Relaxed structures from a DFT study of atomic I adsorbed on Si-terminated C54-TiSi2(111) precovered with 10.3 Cl per nm²

They can include metastable forms and reference structures, such as a clean host or a free molecule. Learned potentials proposed many of the starting structures, and made any amorphous part.

A slab (Cl14ISi48Ti24), relaxed in rev-vdW-DF2 with the first 30 atoms held:
87
Lattice="11.8869 0 0 -3.2621 11.4608 0 0 0 22.5" pbc="T T F"
Si 0.07 2.651 6
Si 6.014 2.651 6
Si 2.945 6.471 6
Si 8.889 6.471 6
Si -0.123 10.292 6
Si 5.82 10.292 6
Si 3.042 1.896 6.934
Si 8.986 1.896 6.934
Si -0.026 5.716 6.934
Si 5.917 5.716 6.934
Si 2.849 9.536 6.934
Si 8.792 9.536 6.934
Ti 5.072 0.384 7.256
Ti 11.016 0.384 7.256
Ti 2.004 4.204 7.256
Ti 7.947 4.204 7.256
Ti -1.065 8.024 7.256
Ti 4.879 8.024 7.256
Ti -0.968 3.448 8.19
Ti 4.975 3.448 8.19
Ti 1.907 7.269 8.19
Ti 7.85 7.269 8.19
Ti -1.162 11.089 8.19
Ti 4.782 11.089 8.19
Si 1.062 1.936 8.512
Si 7.005 1.936 8.512
Si 3.937 5.757 8.512
Si 9.88 5.757 8.512
Si 0.868 9.577 8.512
Si 6.812 9.577 8.512
Si 9.953 1.233 9.421
Si 3.941 1.256 9.448
Si 0.941 5.027 9.436
Si 6.865 4.998 9.422
Si 3.755 8.825 9.45
Si -2.123 8.862 9.42
Si 2.604 11.17 9.627
Si 2.927 3.503 9.703
Si 8.897 3.489 9.747
Si -0.162 7.27 9.675
Si 5.757 7.294 9.652
Si 8.643 11.108 9.69
Si -0.026 2.679 10.569
Si 5.969 2.736 10.576
Si -0.239 10.319 10.577
Si 2.887 6.486 10.698
Si 8.907 6.522 10.709
Si 5.865 10.382 10.681
Ti 7.729 8.739 10.928
Ti -1.049 4.946 11.144
Ti 4.886 5.006 11.12
Ti 2.007 1.178 11.213
Ti 8.046 1.243 11.18
Ti 1.777 8.807 11.245
Si 3.729 10.464 11.709
Si 6.806 6.417 11.794
Ti 10.95 0.401 11.932
Ti 1.887 4.174 11.905
Si 0.778 6.49 11.939
Ti -1.174 8.063 11.877
Ti 4.747 8.051 11.854
Ti 4.866 0.34 12.009
Ti 7.85 4.103 12.006
Si 4.034 2.787 12.056
Si -2.324 10.22 12.094
Si 10.041 2.724 12.228
Si 6.357 2.239 13.017
Si 0.414 2.446 13.137
Cl 6.826 8.092 13.265
Si 0.277 9.649 13.27
Cl 3.007 8.181 13.425
Cl 2.868 0.412 13.489
Si 8.706 0.714 13.599
Si 10.171 5.462 13.585
Si 4.454 5.132 13.812
Cl 8.451 10.751 14.022
Cl -2.079 7.559 14.118
Cl 2.246 5.13 14.181
Cl 8.101 4.903 14.316
Cl 5.798 0.549 14.422
Cl 5.219 10.339 14.625
Cl 4.724 3.447 15.122
Cl 0.78 2.158 15.195
Cl 9.069 1.902 15.279
Cl 4.998 6.527 15.322
Cl -0.773 5.006 15.38
I 0.589 9.325 15.731

A slab (Cl14ISi48Ti24), relaxed in rev-vdW-DF2 with the first 30 atoms held:
87
Lattice="11.8869 0 0 -3.2621 11.4608 0 0 0 22.5" pbc="T T F"
Si 0.07 2.651 6
Si 6.014 2.651 6
Si 2.945 6.471 6
Si 8.889 6.471 6
Si -0.123 10.292 6
Si 5.82 10.292 6
Si 3.042 1.896 6.934
Si 8.986 1.896 6.934
Si -0.026 5.716 6.934
Si 5.917 5.716 6.934
Si 2.849 9.536 6.934
Si 8.792 9.536 6.934
Ti 5.072 0.384 7.256
Ti 11.016 0.384 7.256
Ti 2.004 4.204 7.256
Ti 7.947 4.204 7.256
Ti -1.065 8.024 7.256
Ti 4.879 8.024 7.256
Ti -0.968 3.448 8.19
Ti 4.975 3.448 8.19
Ti 1.907 7.269 8.19
Ti 7.85 7.269 8.19
Ti -1.162 11.089 8.19
Ti 4.782 11.089 8.19
Si 1.062 1.936 8.512
Si 7.005 1.936 8.512
Si 3.937 5.757 8.512
Si 9.88 5.757 8.512
Si 0.868 9.577 8.512
Si 6.812 9.577 8.512
Si 3.931 1.239 9.444
Si 9.953 1.192 9.428
Si 0.957 5.009 9.412
Si 6.898 5.012 9.44
Si -2.137 8.831 9.406
Si 3.792 8.826 9.427
Si -0.167 7.245 9.627
Si 2.634 11.158 9.64
Si 8.897 3.442 9.732
Si 2.927 3.5 9.711
Si 5.768 7.272 9.713
Si 8.644 11.085 9.682
Si -0.295 10.298 10.544
Si -0.011 2.659 10.571
Si 6.028 2.749 10.695
Si 8.873 6.464 10.711
Si 5.811 10.335 10.692
Si 2.914 6.572 10.839
Ti 7.72 8.715 10.936
Ti -1.027 4.941 10.956
Ti 4.847 4.981 11.036
Ti 1.726 8.825 10.999
Ti 7.994 1.165 11.068
Ti 2.002 1.132 11.221
Ti -1.175 8.002 11.811
Si 3.643 10.32 11.778
Ti 10.945 0.368 11.931
Ti 1.861 4.162 11.939
Si 6.805 6.325 11.925
Ti 4.826 0.296 12.022
Si 3.997 2.737 12.035
Ti 8.006 4.182 12.004
Si 0.803 6.516 12.029
Ti 4.868 8.105 12.011
Si -2.324 10.169 12.105
Si 10.08 2.772 12.285
Si 6.739 1.641 13.105
Si 0.438 2.366 13.128
Si 0.375 9.475 13.145
Cl 7.005 8.065 13.286
Si 4.281 5.143 13.417
Cl 2.853 0.278 13.497
Si 8.963 0.544 13.462
Cl 1.303 5.541 13.972
Cl 4.795 9.967 14.021
Cl 8.486 10.679 14.042
Cl -1.856 7.378 14.113
Cl 6.992 3.392 14.243
Si 8.934 5.466 14.195
Cl 4.03 7.133 14.266
Cl 5.704 0.461 14.569
Cl 0.889 9.123 15.142
Cl 0.733 2.162 15.206
Cl 10.265 4.43 15.425
Cl 9.157 1.124 15.452
I 3.939 3.87 15.545
Cl 7.538 6.063 15.697

A slab (Cl14ISi48Ti24), relaxed in rev-vdW-DF2 with the first 30 atoms held:
87
Lattice="11.8869 0 0 -3.2621 11.4608 0 0 0 22.5" pbc="T T F"
Si 0.07 2.651 6
Si 6.014 2.651 6
Si 2.945 6.471 6
Si 8.889 6.471 6
Si -0.123 10.292 6
Si 5.82 10.292 6
Si 3.042 1.896 6.934
Si 8.986 1.896 6.934
Si -0.026 5.716 6.934
Si 5.917 5.716 6.934
Si 2.849 9.536 6.934
Si 8.792 9.536 6.934
Ti 5.072 0.384 7.256
Ti 11.016 0.384 7.256
Ti 2.004 4.204 7.256
Ti 7.947 4.204 7.256
Ti -1.065 8.024 7.256
Ti 4.879 8.024 7.256
Ti -0.968 3.448 8.19
Ti 4.975 3.448 8.19
Ti 1.907 7.269 8.19
Ti 7.85 7.269 8.19
Ti -1.162 11.089 8.19
Ti 4.782 11.089 8.19
Si 1.062 1.936 8.512
Si 7.005 1.936 8.512
Si 3.937 5.757 8.512
Si 9.88 5.757 8.512
Si 0.868 9.577 8.512
Si 6.812 9.577 8.512
Si 9.959 1.195 9.422
Si 0.938 5.032 9.404
Si 6.885 5.012 9.429
Si -2.14 8.842 9.402
Si 3.796 8.815 9.432
Si 3.928 1.24 9.456
Si -0.174 7.256 9.638
Si 2.632 11.154 9.638
Si 8.901 3.439 9.696
Si 2.895 3.533 9.729
Si 5.778 7.268 9.715
Si 8.636 11.09 9.679
Si -0.289 10.305 10.543
Si 0.011 2.692 10.578
Si 8.849 6.491 10.621
Si 6.044 2.762 10.676
Si 5.8 10.326 10.689
Si 2.916 6.547 10.835
Ti 7.724 8.726 10.937
Ti -1.052 4.963 10.977
Ti 1.723 8.823 11.002
Ti 7.999 1.154 11.059
Ti 4.912 5.025 11.091
Ti 1.992 1.133 11.218
Ti -1.226 7.967 11.846
Si 3.631 10.324 11.774
Ti 10.935 0.359 11.931
Ti 7.948 4.143 11.907
Ti 4.814 0.287 12.02
Si 4.027 2.759 12.02
Si 6.885 6.357 11.953
Si 0.8 6.516 12.02
Ti 4.836 8.093 11.969
Ti 1.885 4.156 12.065
Si -2.314 10.191 12.082
Si 10.031 2.724 12.191
Si 6.747 1.642 13.092
Si 0.369 2.368 13.144
Si 0.342 9.466 13.13
Si 9.581 5.473 13.314
Cl 6.954 8.102 13.284
Cl 2.824 0.324 13.482
Si 8.951 0.516 13.488
Si 4.807 5.452 13.684
Cl 1.107 5.628 14
Cl 8.496 10.671 14.036
Cl 3.656 7.281 14.087
Cl -2.09 7.499 14.12
Cl 4.816 10.009 14.087
Cl 7.062 3.401 14.193
Cl 5.683 0.471 14.55
I 3.5 3.494 14.833
Cl 10.05 4.608 15.171
Cl 0.773 9.161 15.156
Cl 0.474 2.143 15.253
Cl 6.046 5.91 15.385
Cl 9.132 1.175 15.459

A slab (Cl14ISi48Ti24), relaxed in rev-vdW-DF2 with the first 30 atoms held:
87
Lattice="11.8869 0 0 -3.2621 11.4608 0 0 0 22.5" pbc="T T F"
Si 0.07 2.651 6
Si 6.014 2.651 6
Si 2.945 6.471 6
Si 8.889 6.471 6
Si -0.123 10.292 6
Si 5.82 10.292 6
Si 3.042 1.896 6.934
Si 8.986 1.896 6.934
Si -0.026 5.716 6.934
Si 5.917 5.716 6.934
Si 2.849 9.536 6.934
Si 8.792 9.536 6.934
Ti 5.072 0.384 7.256
Ti 11.016 0.384 7.256
Ti 2.004 4.204 7.256
Ti 7.947 4.204 7.256
Ti -1.065 8.024 7.256
Ti 4.879 8.024 7.256
Ti -0.968 3.448 8.19
Ti 4.975 3.448 8.19
Ti 1.907 7.269 8.19
Ti 7.85 7.269 8.19
Ti -1.162 11.089 8.19
Ti 4.782 11.089 8.19
Si 1.062 1.936 8.512
Si 7.005 1.936 8.512
Si 3.937 5.757 8.512
Si 9.88 5.757 8.512
Si 0.868 9.577 8.512
Si 6.812 9.577 8.512
Si 3.923 1.229 9.44
Si 9.955 1.207 9.423
Si 0.933 5.043 9.398
Si 6.902 5.022 9.442
Si -2.134 8.854 9.419
Si 3.756 8.815 9.452
Si 2.868 3.514 9.662
Si 8.916 3.459 9.724
Si -0.175 7.275 9.661
Si 5.784 7.268 9.672
Si 8.638 11.102 9.691
Si 2.626 11.169 9.65
Si -0.009 2.694 10.572
Si 8.839 6.505 10.639
Si -0.237 10.291 10.574
Si 6.107 2.782 10.665
Si 2.817 6.475 10.695
Si 5.847 10.36 10.691
Ti 7.717 8.733 10.941
Ti -1.049 4.979 10.974
Ti 4.868 5.025 11.055
Ti 1.989 1.141 11.19
Ti 8.073 1.223 11.161
Ti 1.792 8.798 11.246
Si 3.727 10.444 11.747
Ti 4.725 8.011 11.829
Si 4.031 2.728 11.858
Ti 7.966 4.195 11.943
Si 6.828 6.392 11.948
Ti -1.238 7.989 11.892
Ti 4.862 0.318 12.04
Ti 10.93 0.401 11.956
Ti 1.882 4.178 11.968
Si 0.753 6.472 12.081
Si -2.327 10.212 12.086
Si 10.065 2.79 12.246
Si 0.416 2.414 13.137
Si 6.764 1.743 13.178
Si 0.231 9.569 13.246
Si 9.637 5.529 13.315
Cl 6.734 8.143 13.295
Cl 3.034 8.178 13.441
Cl 2.836 0.396 13.46
Si 4.633 4.984 13.509
Si 8.98 0.644 13.679
Cl 1.479 5.584 13.989
Cl 8.503 10.724 14.047
Cl 9.618 7.579 14.09
Cl 6.983 3.587 14.286
Cl 5.688 0.528 14.585
Cl 3.681 3.365 14.577
Cl 5.1 10.307 14.612
Cl 10.36 4.808 15.142
Cl 0.714 2.234 15.219
Cl 5.023 6.137 15.214
Cl 9.316 1.688 15.454
I 0.498 9.261 15.717

A slab (Cl14ISi48Ti24), relaxed in rev-vdW-DF2 with the first 30 atoms held:
87
Lattice="11.8869 0 0 -3.2621 11.4608 0 0 0 22.5" pbc="T T F"
Si 0.07 2.651 6
Si 6.014 2.651 6
Si 2.945 6.471 6
Si 8.889 6.471 6
Si -0.123 10.292 6
Si 5.82 10.292 6
Si 3.042 1.896 6.934
Si 8.986 1.896 6.934
Si -0.026 5.716 6.934
Si 5.917 5.716 6.934
Si 2.849 9.536 6.934
Si 8.792 9.536 6.934
Ti 5.072 0.384 7.256
Ti 11.016 0.384 7.256
Ti 2.004 4.204 7.256
Ti 7.947 4.204 7.256
Ti -1.065 8.024 7.256
Ti 4.879 8.024 7.256
Ti -0.968 3.448 8.19
Ti 4.975 3.448 8.19
Ti 1.907 7.269 8.19
Ti 7.85 7.269 8.19
Ti -1.162 11.089 8.19
Ti 4.782 11.089 8.19
Si 1.062 1.936 8.512
Si 7.005 1.936 8.512
Si 3.937 5.757 8.512
Si 9.88 5.757 8.512
Si 0.868 9.577 8.512
Si 6.812 9.577 8.512
Si 4.011 1.207 9.438
Si 0.961 5.022 9.423
Si 6.868 5.029 9.396
Si 3.795 8.845 9.415
Si 9.883 1.226 9.451
Si -2.159 8.852 9.45
Si 2.96 3.455 9.711
Si 8.813 3.496 9.729
Si -0.152 7.258 9.651
Si 5.759 7.268 9.656
Si 2.692 11.095 9.688
Si 8.597 11.164 9.666
Si 5.939 2.69 10.577
Si 0.108 2.787 10.648
Si 2.877 6.492 10.65
Si 8.743 6.518 10.639
Si 5.697 10.284 10.562
Si -0.129 10.358 10.688
Ti 1.77 8.73 10.945
Ti -1.117 5.042 10.972
Ti 4.87 4.961 10.98
Ti 7.935 1.13 11.185
Ti 2.083 1.228 11.151
Ti 7.744 8.798 11.258
Ti -1.154 8.108 11.781
Ti 1.971 4.186 11.915
Ti 4.707 7.968 11.876
Si -2.23 10.46 11.856
Ti 10.791 0.303 12.026
Ti 4.991 0.398 11.965
Si 0.855 6.36 11.959
Si 10.018 2.742 12.058
Ti 7.98 4.216 12.133
Si 6.67 6.418 12.08
Si 3.617 10.2 12.06
Si 4.073 2.785 12.231
Si 0.746 1.782 13.138
Si 6.295 2.459 13.133
Si 10.073 5.925 13.175
Si 6.168 9.553 13.215
Si 3.62 5.472 13.33
Cl 0.843 8.096 13.311
Cl 8.953 7.953 13.444
Cl 8.775 0.346 13.452
Si 2.986 0.631 13.596
Cl 7.116 5.602 14.109
Cl 3.764 7.527 14.096
Cl 9.368 3.23 14.153
Cl 0.871 3.627 14.18
Cl -1.08 10.227 14.368
I 2.49 10.717 14.489
Cl 11.582 0.6 14.599
Cl 6.498 2.488 15.246
Cl 4.075 4.723 15.229
Cl -1.186 6.044 15.165
Cl 6.476 9.3 15.272
Cl 3.153 1.563 15.455

A slab (Cl14Si48Ti24), relaxed in rev-vdW-DF2 with the first 30 atoms held:
86
Lattice="11.8869 0 0 -3.2621 11.4608 0 0 0 22.5" pbc="T T F"
Si 0.07 2.651 6
Si 6.014 2.651 6
Si 2.945 6.471 6
Si 8.889 6.471 6
Si -0.123 10.292 6
Si 5.82 10.292 6
Si 3.042 1.896 6.934
Si 8.986 1.896 6.934
Si -0.026 5.716 6.934
Si 5.917 5.716 6.934
Si 2.849 9.536 6.934
Si 8.792 9.536 6.934
Ti 5.072 0.384 7.256
Ti 11.016 0.384 7.256
Ti 2.004 4.204 7.256
Ti 7.947 4.204 7.256
Ti -1.065 8.024 7.256
Ti 4.879 8.024 7.256
Ti -0.968 3.448 8.19
Ti 4.975 3.448 8.19
Ti 1.907 7.269 8.19
Ti 7.85 7.269 8.19
Ti -1.162 11.089 8.19
Ti 4.782 11.089 8.19
Si 1.062 1.936 8.512
Si 7.005 1.936 8.512
Si 3.937 5.757 8.512
Si 9.88 5.757 8.512
Si 0.868 9.577 8.512
Si 6.812 9.577 8.512
Si 9.923 1.24 9.428
Si 3.917 1.287 9.431
Si 0.915 5.028 9.433
Si 6.88 5.013 9.438
Si 3.757 8.802 9.432
Si -2.124 8.866 9.415
Si 2.553 11.177 9.597
Si 2.904 3.536 9.694
Si 8.91 3.487 9.735
Si -0.17 7.278 9.672
Si 5.767 7.307 9.668
Si 8.62 11.112 9.677
Si 5.93 2.688 10.488
Si -0.209 10.367 10.528
Si -0.043 2.664 10.593
Si 2.918 6.453 10.716
Si 8.905 6.523 10.697
Si 5.902 10.425 10.711
Ti 7.743 8.755 10.931
Ti 1.995 1.185 11.235
Ti -1.046 4.946 11.167
Ti 4.925 4.979 11.215
Ti 1.792 8.775 11.166
Ti 8.015 1.28 11.284
Si 3.722 10.444 11.579
Si 6.811 6.466 11.808
Ti 1.838 4.173 11.913
Ti 7.918 4.206 11.94
Si 0.8 6.503 11.919
Ti -1.194 8.031 11.901
Ti 4.73 8.045 11.874
Ti 4.94 0.443 12.015
Ti 10.952 0.424 11.955
Si 3.9 2.782 12.01
Si -2.352 10.233 12.079
Si 9.989 2.705 12.277
Si 6.135 2.717 12.847
Si 0.147 9.891 12.846
Si 0.352 2.491 13.181
Cl 6.837 8.127 13.286
Cl 2.969 8.233 13.448
Si 10.214 5.501 13.608
Cl 2.95 0.53 13.688
Si 8.008 0.591 13.898
Si 4.475 5.164 13.863
Cl 8.482 10.781 14.013
Cl -1.946 7.635 14.211
Cl 2.312 5.026 14.257
Cl 8.135 5.028 14.278
Cl 5.878 0.128 14.461
Cl 5.414 10.309 14.878
Cl 4.979 3.42 15.124
Cl 0.673 2.155 15.249
Cl 8.511 1.973 15.394
Cl -0.764 5.01 15.409
Cl 4.996 6.533 15.386
